Computed values

Task: estimate the HSE06 result for a substitutional Mn impurity at the Ga site (site 3 of 4) in InGa₄N₅ (Cm, #8) (1 in 12).
Answer: net spin magnetic moment per cell 4 Bohr magnetons and largest atomic spin magnetic moment 3.740 Bohr magnetons

Task: estimate the PBEsol result for a neutral Mg vacancy in MgCrGaS4 (Imma) (28-atom cell).
Answer: net spin magnetic moment per cell 10 Bohr magnetons and largest atomic spin magnetic moment 2.456 Bohr magnetons

Q: What does PBEsol give for a neutral missing Cd atom in CsAuCdSe₂ (C2/m, #12) (30-atom cell) (remark: doubtful: the moment doesn't fit the electron count, so bands are partly filled on this k-mesh)?
A: The net spin magnetic moment per cell is 1.167 Bohr magnetons and the largest atomic spin magnetic moment is 0.183 Bohr magnetons.

Task: estimate the r2SCAN+D3(BJ) result for Se substituting for Br in NbOCl2Br (C2) (1 in 6).
Answer: net spin magnetic moment per cell 1 Bohr magnetons and largest atomic spin magnetic moment 0.608 Bohr magnetons

Q: What does r2SCAN give for a substitutional Sr impurity at the K site in KCa₂O₆I (R3, #146) (1 in 4) (remark: doubtful)?
A: The net spin magnetic moment per cell is 0.478 Bohr magnetons and the largest atomic spin magnetic moment is 0.023 Bohr magnetons.

Q: What does r2SCAN+D3(BJ) give for a neutral missing Na atom in sodium iodate (Pnma, #62) (40-atom cell)?
A: The net spin magnetic moment per cell is 1 Bohr magnetons and the largest atomic spin magnetic moment is 0.450 Bohr magnetons.

Task: estimate the PBEsol result for a neutral La antisite on the K site in KLaFe₂O₆ (P4/mmm, #123) (40-atom cell) (remark: doubtful).
Answer: net spin magnetic moment per cell 26.09 Bohr magnetons

Q: What does PBEsol give for a substitutional Nb impurity at the Ge site in chalcopyrite-type zinc germanium phosphide (1 in 8)?
A: The net spin magnetic moment per cell is 1 Bohr magnetons and the largest atomic spin magnetic moment is 0.479 Bohr magnetons.

Task: estimate the PBEsol result for a substitutional Ir impurity at the Ni site (site 1 of 2) in Ni₄ZnO₈ (R3̄m, #166) (1 in 8) (remark: not the ground state).
Answer: net spin magnetic moment per cell 2.947 Bohr magnetons and largest atomic spin magnetic moment 1.396 Bohr magnetons

Q: What does optB86b-vdW+U give for a substitutional Fe impurity at the Si site in thortveitite-type indium disilicate (1 in 8)?
A: The net spin magnetic moment per cell is 3.999 Bohr magnetons and the largest atomic spin magnetic moment is 3.627 Bohr magnetons.

Task: estimate the r2SCAN+rVV10 result for a substitutional S impurity at the Cl site in Ba₄As₂ClI (P2/m, #10) (1 in 4).
Answer: net spin magnetic moment per cell 1 Bohr magnetons and largest atomic spin magnetic moment 0.359 Bohr magnetons

Task: estimate the LDA result for a substitutional Bi impurity at the Pb site in K₂Pb₂O₃ (I2₁3, #199) (1 in 8) (remark: doubtful).
Answer: net spin magnetic moment per cell 0.411 Bohr magnetons and largest atomic spin magnetic moment 0.076 Bohr magnetons

Task: estimate the PBEsol result for a neutral P interstitial in Ga₃BP₄ (Amm2, #38) (32-atom cell) (remark: doubtful: the moment doesn't fit the electron count, so bands are partly filled on this k-mesh).
Answer: net spin magnetic moment per cell 0.603 Bohr magnetons and largest atomic spin magnetic moment 0.076 Bohr magnetons

Task: estimate the r2SCAN result for a neutral missing O atom (next to 1 Ge) in Ba₂FeGe₂O₇ (P4̄2₁m, #113) (48-atom cell).
Answer: net spin magnetic moment per cell 16 Bohr magnetons and largest atomic spin magnetic moment 3.438 Bohr magnetons

Task: estimate the LDA result for Mo substituting for In in YInO3 (P63cm) (1 in 6).
Answer: net spin magnetic moment per cell 0.946 Bohr magnetons and largest atomic spin magnetic moment 0.816 Bohr magnetons

Task: estimate the PBEsol+SOC result for a substitutional Hf impurity at the Zn site in chalcopyrite zinc silicon arsenide (25% Hf) (remark: doubtful).
Answer: net spin magnetic moment per cell 0.172 Bohr magnetons and largest atomic spin magnetic moment 0.050 Bohr magnetons